DFT results

Sn3ZnO4 (Amm2) by MACE-MPA-0+D3(BJ) (machine-learned potential) → volume 18.0 Å³ per atom
NbV3O8 (Cmmm), neutral O interstitial, supercell size: 24 atoms, reference: pure elements by r2SCAN → formation energy 0.90 eV